Mg8Pd2Ag4SnSi (C2/m)
functional: PET-OMAD-S (machine-learned potential)
bulk modulus K: 71 GPa

V₃AsN(110) (Cmcm), thickness t = 11.7 Å
functional: HSE06 hybrid DFT
calculated electronic band gap: 0.00 eV
observed: bulk V3AsN (filled Re3B type, Cmcm): band gap 0 eV (a metal, no gap)

Co₄Ir₃(112̄0) (R3m), thickness t = 6.6 Å
functional: r2SCAN meta-GGA
magnetization M: 1.29 Bohr magnetons per atom

S (P32), Li substituting for S (site 2 of 2), 1 in 27
functional: rVV10
net spin magnetisation per cell: 1 μ_B
maximum spin magnetic moment on a single atom: 0.172 μ_B

NbN (P6̄2m), Ta_{Nb} (3-fold site), 1/18 substitution
functional: HSE06 hybrid DFT
density of states N(E) averaged over approximately E_F ± 0.4 eV: 0.098 states/eV per atom

AgK₂Fr₃Sb₂ (R3̄m), Te_{Sb}, 1/8 substitution
functional: BEEF-vdW
remark: doubtful: it includes the strain energy of another functional's geometry
energy of substitution: -0.41 eV

Na6WP4 (P63mc), S substituting for P (7-fold site), 1 in 16
functional: r2SCAN+D3(BJ)-ATM
net spin magnetisation per cell: 0.998 μ_B
maximum spin magnetic moment on a single atom: 0.466 μ_B

CeYbSe₃(100) (Cmcm), thickness t = 6.0 Å
functional: DFT (PBEsol)
surface energy σ: 0.90 J/m2

CuNiSb₂(101̄0) (P3̄m1), thickness t = 7.0 Å
functional: r2SCAN meta-GGA
mean nearest-neighbour distance: 2.503 Å
height difference between the highest and lowest nuclei in the film: 5.646 Å
closest atom–atom distance: 2.449 Å

Lu5ScRu4Al2 (I4/mmm)
functional: PET-OMAD-S (machine-learned potential)
cell volume per atom: 18.7 Å³/atom

SnMg₆O₈ (Fm3̄m)
functional: SevenNet-0 (machine-learned potential)
heat of formation: -2.46 eV/atom

Al₃B₂P₄As (Cm)
functional: r2SCAN+D3(BJ)
remark: doubtful
average electron effective mass: 0.37 m_0

PtRh₂Ir(110) (P4/mmm), thickness t = 7.6 Å
functional: TM
WF: 5.40 eV

Pt₃MnO₈, Cr_{Pt} in a sheet, 1/9 substitution
functional: DFT (PBEsol)
ionization energy: 6.98 eV

CrIn₂O₆ (I4̄2m)
functional: GW (G0W0 from r2SCAN)
optical transition energy (median): 7.342 eV

PtCu₄Ca₂Ge₃ (P4̄m2), V_{Ge}× (4-fold site), supercell size: 30 atoms
functional: r2SCAN meta-GGA
density of states N(E) averaged over approximately E_F ± 0.4 eV: 0.388 states/eV per atom